Simulation summary

Q: What does r2SCAN with HSE06 band edges + a hydrogenic model with r2SCAN's band mass give for potassium at an interstitial site in normal spinel MgAl$_2$O$_4$ (growth conditions chosen to minimise the dopant's formation energy, K chemical potential -0.03 eV referenced to the element) (remark: a lower state may be missing; not checked against measurements)?
A: The E$_f$(q = 0, E$_F$ = E$_{VBM}$) is 9.18 eV.

Task: estimate the LAK on r2SCAN geometries result for an O atom (bonded to 3 Ga; 3.83 Å from the defect) at interstitial H (charge +1; as a hydroxyl; nearest metals Ga at 2.4 Å, Ga at 2.7 Å, Ga at 3.1 Å, Ga at 3.3 Å and Ga at 3.3 Å) in amorphous Ga$_2$O$_3$ (remark: such values missed their lab check; a learned potential made the glass).
Answer: ¹⁷O quadrupole coupling constant (C_Q) -5.31 MHz

Task: estimate the PBEsol result for Ti$_2$N (space group P4$_2$/mnm) (anti-rutile-type structure, in tension along [100], other stresses relaxed) (remark: not checked against measurements).
Answer: nominal tensile strain at the stress maximum 27.5 %

Q: What does TASK on r2SCAN geometries give for In-site-doped In$_2$O$_3$ (Ia-3) with [Re]/([Re] + [In]) = 3.12% (9.5×10²⁰ cm⁻³) (charge-neutral periodic doping, site bonded to 6 oxygen atoms, cell fixed to the undoped r2SCAN lattice, dopant site symmetry -3, no spin-orbit interaction) (remark: the same calculation in HSE06 missed its lab check)?
A: The Moss–Burstein shift from rigid-band filling of the pure host to the same electron concentration is 1.128 eV, the m*$_{opt}$ (undoped host, rigid bands, same electron concentration) is 0.397 m_e and the unscreened free-carrier plasma energy from rigid filling of the undoped host's conduction bands to the same electron concentration is 1.82 eV.

Task: estimate the r2SCAN ΔSCF on r2SCAN+rVV10 geometries result for an N atom (in C6H19HfN3; bonded to 2 C and Hf, and to Hf of the surface) of reacted Hf(NMe2)4 (split into C6H19HfN3 (with H from the slab, on Hf and O) and C2H7N (with H from the slab, with no bond to the surface)) on hydroxylated m-HfO$_2$(-111) surface with terminal OH, bridging OH and H$_2$O coverages of 2.3, 2.3 and 2.3 nm⁻² (coverage 0.76 × 10¹⁴ cm⁻²) (remark: its lab check passed, but had no case like this; other products may be lower).
Answer: N 1s BE (vs. E$_{vac}$ of the adsorbate-free surface, one-point calibration to experiment) 402.80 eV

Task: estimate the HSE06 on r2SCAN+rVV10 geometries result for polar orthorhombic (Pca21) HfO2 with N on 3.12% of the anion sites and compensating vacancies on 1.56% of the O sites ((111) film at +2% biaxial strain, Hf32O61N2 cell, lowest unconstrained path found for polarization reversal in 32 formula units) (remark: not checked against measurements).
Answer: ΔE$_{sw}$ (switching barrier) 35.3 meV per formula unit

Task: estimate the HSE06 ΔSCF on r2SCAN+rVV10 geometries result for a Ru atom (in O2Ru; bonded to 2 O, and to Cl of the surface) of reacted RuO4 (split into ClO2Ru (with Cl from the slab, on Si) and 2 × O (on Si)) on fully Cl-covered Si(111) (one terminal Cl per top Si) (coverage 0.87 × 10¹⁴ cm⁻²) (remark: its lab check passed, but had no case like this; its calibration, in a metal, may not carry over; other products may be lower; less sure, as electrons probably drifted into a level that the hole pulls down; functionals disagree widely; less sure for a transition metal in a compound).
Answer: Ru 3d5/2 BE (vs. E$_{vac}$ of the adsorbate-free surface, one-point calibration to experiment) 288.43 eV

Q: What does PBEsol ΔSCF on HSE06 geometries give for an O atom (bonded to 1 H at 0.99 Å, 1 Zn at 2.01 Å and 1 In at 2.10 Å; bonded to the added H; 5.0 Å into the amorphous InGaZn4O7 from the interface) at Hf on Zn's site with added H (charge +3; 3.5 Å into the amorphous InGaZn4O7 from the interface) in a stack of amorphous HfO2 on amorphous InGaZn4O7 (remark: atoms' shifts narrowly missed their lab check; one small model of the interface; includes a wider rearrangement of the stack)?
A: The ΔBE (O 1s, same atom, with defect minus without) is 1.27 eV, the initial-state term of ΔE$_B$(O 1s) relative to the same atom in the defect-free model is 0.60 eV and the O 1s chemical shift due to final-state effects, relative to the same atom in the defect-free system is 0.67 eV.

Task: estimate the harmonic transition-state theory on r2SCAN+rVV10//rev-vdW-DF2 result for the CH$_3$CH(CH$_3$)NC(CH$_3$)N* → CH$_3$CH(CH$_3$)NCCH$_3$* + N* step on the (101) face of Al/Cu-terminated θ-CuAl$_2$ (remark: the same calculation in rev-vdW-DF2 missed its lab check on barriers; the surface itself rearranges; a lower minimum than the products' lies just after the saddle).
Answer: log10 of the site-normalized backward rate constant in s⁻¹ at unit coverages, 300 °C 2.0

Q: What does r²SCAN give for an O atom (bonded to 4 In; 2.91 Å from the defect) at interstitial H (charge -1; as H on metal; nearest metals In at 1.8 Å, In at 1.9 Å, Ga at 2.8 Å, In at 3.1 Å and In at 3.4 Å) in amorphous indium gallium oxide with an atomic In:Ga ratio of 3:1 (remark: such values missed their lab check; a learned potential made the glass; usually not the lowest form at this charge)?
A: The ¹⁷O quadrupole coupling constant (C_Q) is 2.51 MHz and the η$_Q$ is 0.36.

Q: What does r2SCAN+rVV10 give for zinc blende AlN co-doped with 25% Be and 25% Sn on the cation sites (unstressed, disorder represented by a single Al$_{24}$Be$_{12}$Sn$_{12}$N$_{48}$ quasirandom cell)?
A: The effective coordination number of N is 3.8 and the mean interatomic distance from N to its bonded neighbors is 1.905 Å.

Q: What does r2SCAN+rVV10 give for the band of the O-H stretch of weakly hydrogen-bonded OH bonded to Si (the higher in wavenumber of 2 such; 2 modes per cell) at the reacting site before the step O-H* + Hf(MeCp)2Me(OMe) → O-Hf(MeCp)Me(OMe)* + MeCpH on α-cristobalite SiO$_2$(101) with a single-silanol density of 4.9 nm⁻² (supercell cross-section 1.6 nm²) (remark: such values missed their lab check in r2SCAN+rVV10)?
A: The mean harmonic wavenumber weighted by IR intensity is 3773 cm-1 and the harmonic wavenumber ν̃ of the deuterated analogue (D instead of H) is 2747 cm-1.

Task: estimate the PBEsol on rescaled r2SCAN geometries result for the Mo–Mo solute pair (both atoms on Cu lattice sites) in Cu (space group Fm-3m) (108-site supercell, pair separation 3.65 Å, lattice-site separation 3.57 Å, 4 common host neighbors) (remark: the same calculation in r2SCAN missed its lab check on indium's pairs in Cu and Ag; the interaction reaches far, so further shells and periodic images may matter).
Answer: binding energy (positive for attraction) 0.118 eV

Task: estimate the HSE06 ΔSCF on r2SCAN+rVV10 geometries result for a surface Al atom (bonded to 5 O, and to O of the adsorbate; 1.8 Å below the adsorbate-free surface's top heavy atom) beside intact adsorbed 2,2,6,6-tetramethyl-3,5-heptanedione (enol) on amorphous Al2O3 with 7.2 OH per nm² (coverage 0.45 per nm²) (remark: its lab check passed, but had no case like this; one small patch, and a learned potential made the glass; the surface is metastable, as it has a lower form).
Answer: binding energy offset of the aluminum 2p3/2 photoemission peak from the substrate's own peak 0.86 eV

Q: What does all-electron r2SCAN ΔSCF on r2SCAN+rVV10 geometries give for a Br atom (bonded to Hf; one of 4 alike) of gaseous hafnium tetrabromide (HfBr4) (isolated-molecule calculation) (remark: its lab check passed, but lacked some of these elements)?
A: The Br 3d5/2 core-electron binding energy shift (ΔCEBE) relative to Br bound to H in an isolated HBr molecule is -1.13 eV.

Q: What does r2SCAN on HSE06 geometries give for bismuth substituting for silicon in sinoite (Si$_2$N$_2$O) (charge -2, spin 1/2, about C1 symmetry, nucleus: O with 2 Si at 1.61 to 1.66 Å, 5.27 Å from the atom with the most spin) (remark: this charge is never the stable one; in a test radical the isotropic part was over 25% off the all-electron value)?
A: The Fermi contact hyperfine coupling a$_{iso}$ of ¹⁷O is -5.75 MHz and the anisotropic ¹⁷O hyperfine coupling constant b (A∥ = a + 2b) is -1.21 MHz.